Simulation summary

Crystal, Case, Method, Remark, Result
O₂Ge-back-bonded Ge dangling bond near the GeO2/Ge(001) interface of model 2, "1.1 Å into the amorphous GeO2 from interface 1, total charge 0, reaction: Ge• + H2 → Ge-H + H", DFT-r2SCAN, one path at one site in one model; not checked against measurements, forward activation energy 1.33 eV
a regular Si-N bond near the interface of nitrided SiO2 on 4H-SiC(11-20), "0.8 Å into the 4H-SiC from interface 1, total charge 0, reaction: among the atoms of Si-N + H2O, a step that breaks Si-O and O-H and forms Si-O, Si-O and N-H", HISS, one path at one site in one model; a more direct path may be much lower; not checked against measurements, forward activation energy 1.89 eV; barrier height for the reverse reaction 1.33 eV
Si dangling bond (backed by two Si and one O) near the interface of SiO2 on Si(001) (model 3), "0.7 Å into the Si from interface 2, total charge 0, reaction: Si• + H2 → Si-H + H", LC-ωPBE, "one path at one site in one model; the released atom ends up bonded, not free; the same calculation in HSE06 missed its lab check", "forward activation energy 0.76 eV; barrier height for the reverse reaction 0.75 eV; reaction energy, ΔE 0.00 eV"
regular network O atom close to the interface in model 2 of amorphous SiO2 on amorphous InGaZnO4, "6.6 Å into the amorphous InGaZnO4 from interface 1, total charge +1, reaction: O-H → H on another O, sought towards the channel's middle", DFT-HSE06, one path at one site in one model; not checked against measurements, "forward activation energy 0.31 eV; barrier height for the reverse reaction 2.17 eV; reaction energy, ΔE -1.86 eV"
a regular O atom near the interface of amorphous HfO2 on amorphous InGaZn4O7, "2.7 Å into the amorphous InGaZn4O7 from interface 1, total charge +1, reaction: O-H → H on another O, sought towards the channel's middle", DFT-HSE06, one path at one site in one model; not checked against measurements, "forward activation energy 0.40 eV; barrier height for the reverse reaction 0.31 eV; reaction energy, ΔE 0.08 eV"
Si dangling bond back-bonded to two Si and one O near the Al2O3/Si(001) interface, "0.6 Å into the Si from interface 1, the upper (001) face of Si against Al2O3, total charge 0, reaction: Si-H → H in one of that atom's back bonds", DFT-HSE06, one path at one site in one model; this method missed its lab check, "forward activation energy 2.06 eV; barrier height for the reverse reaction 0.08 eV; reaction energy, ΔE 1.98 eV"
a regular Si-N bond near the interface of Si3N4 on Si(001), "0.5 Å into the Si from interface 1, total charge 0, reaction: Si-N + H2 → Si-H + H-N", r²SCAN+rVV10, one path at one site in one model; not checked against measurements, "forward activation energy 1.48 eV; barrier height for the reverse reaction 1.48 eV; reaction energy, ΔE 0.00 eV"
a Ge dangling bond (backed by three Ge) near the interface of SiO2 on Ge(001), "0.7 Å into the Ge from interface 1, total charge 0, reaction: Ge• + HF → Ge-F + H", DFT-r2SCAN, "one path at one site in one model; the released atom ends up bonded, not free; an end point may not be fully relaxed; not checked against measurements", "forward activation energy 1.76 eV; barrier height for the reverse reaction 1.19 eV; reaction energy, ΔE 0.57 eV"
ordinary In–O bond in the vicinity of the interface of amorphous Al2O3 on amorphous In3GaZn2O8, "3.3 Å into the amorphous In3GaZn2O8 from interface 2, total charge 0, reaction: among the atoms of In-O + HF, a step that breaks Zn-O and O-H and forms Zn-O, Zn-O and O-H", DFT-r2SCAN, one path at one site in one model; a more direct path may be much lower; not checked against measurements, forward activation energy 1.08 eV; barrier height for the reverse reaction 1.42 eV
a Si dangling bond (backed by three O) near the interface of SiO2 on Si0.75Ge0.25(110) strained to Si, "4.3 Å into the amorphous SiO2 from interface 2, total charge +1, reaction: Si-H + H on an anion → bare Si + H2", HISS, one path at one site in one model; the same calculation in HSE06 missed its lab check, "forward activation energy 1.06 eV; barrier height for the reverse reaction 0.27 eV; reaction energy, ΔE 0.79 eV"
"Ge dangling bond, two Ge and one Si backbonds, near the SiO2/Si0.25Ge0.75(001) interface with relaxed Si0.25Ge0.75", "0.5 Å into the Si0.25Ge0.75 from interface 2, total charge +1, reaction: Ge-H + H in a bond of the channel → bare Ge + H2", DFT-r2SCAN, one path at one site in one model; the reactants have a lower arrangement; the same calculation in HSE06 missed its lab check, "forward activation energy 0.96 eV; reaction energy, ΔE 0.14 eV"
N-vacancy defect near the interface between Si2N2O and Si(001), "1.4 Å into the amorphous Si2N2O from interface 1, total charge +2, reaction: H in the N vacancy → the vacancy + H on a nearby anion", DFT-HSE06, one path at one site in one model; not checked against measurements, forward activation energy 1.51 eV
a regular O atom near the interface of amorphous HfO2 on amorphous InGaZnO4, "4.0 Å into the amorphous InGaZnO4 from interface 1, total charge +1, reaction: O-H → H on another O, sought towards the channel's middle", DFT-HSE06, one path at one site in one model; an end point may not be fully relaxed; may include a change elsewhere in the stack; the path dips below its start; the reactants have a lower arrangement; the start differs between HSE06 and r2SCAN; not checked against measurements, "forward activation energy 0.10 eV; reaction energy, ΔE -0.31 eV"
V_O near the a-Al2O3/a-InGaZnO4 interface, "0.6 Å into the amorphous Al2O3 from interface 1, total charge +2, reaction: H in the O vacancy + H on a nearby anion → the vacancy + H2", DFT-HSE06, one path at one site in one model; not checked against measurements, "forward activation energy 1.43 eV; barrier height for the reverse reaction 0.66 eV; reaction energy, ΔE 0.77 eV"
"near-interface Si dangling bond (back bonds: 2 Si, 1 O) in a HfO2/SiO2/Si(001) stack", "0.5 Å into the Si from interface 4, the lower (001) face of Si against SiO2, total charge -1, reaction: Si-H + H in a bond of the channel → bare Si + H2", HISS, one path at one site in one model; the bonds that change differ from those named; the same calculation in HSE06 missed its lab check, forward activation energy 1.78 eV
"As DB [one Al, one Ga, one In back-bonded] near the Al2O3/As-terminated In0.5Ga0.5As(001) interface", "1.0 Å into the In0.5Ga0.5As from interface 2, the lower As-terminated (001) face of In0.5Ga0.5As against Al2O3, total charge 0, reaction: As• + H2 → As-H + H", DFT-HSE06, "one path at one site in one model; the dangling bond's spin starts on another atom; the released atom ends up bonded, not free; not checked against measurements", "forward activation energy 0.89 eV; barrier height for the reverse reaction 0.12 eV; reaction energy, ΔE 0.77 eV"